Simulation summary

Crystal  Symmetry  Method  Enthalpy of formation [eV atom⁻¹]
cubic TaMn4Ru  F-43m, no. 216  MS0  0.03
orthorhombic AlSc2In  Pmmm, no. 47  GGA-PBEsol  -0.47
tetragonal Hf2Ge  I4/mcm, no. 140  DFT-LDA  -0.73
Y6P3TeSe2  C2/m  HSE  -1.94
trigonal BaCaZn2Ag2  P-3m1, no. 164  PET-OMAD-S (machine-learned potential)  -0.25
monoclinic In5Sn  C2/m, no. 12  GGA-PBEsol  0.00
orthorhombic AlB3P2As2  Cmm2, no. 35  r2SCAN-L  -0.13
tetragonal BaPtGa3  I4mm, no. 107  PET-OMAD-S (machine-learned potential)  -0.65